Computed values

Formula, Space group, System, Method, Calculated band gap [eV]
vulcanite copper(II) telluride, -, +4.5% (001) biaxial strain, HSE12s+SOC, 0.00
cubic Ba2 H6 Os1, Fm-3m, -, HISS, 3.58